{"compound": "Al12Tc", "space_group": "Im-3, no. 204", "method": "the RPA on formation and cohesion (on PBEsol's orbitals)", "RPA atomization energy per atom [eV atom⁻¹]": 3.67, "RPA formation energy [eV atom⁻¹]": -0.18}
{"compound": "Tm2CoPa4O14", "space_group": "C2/m", "method": "r²SCAN+U", "density [g/cm3]": 9.83, "energy relative to competing phases [meV per atom]": -2}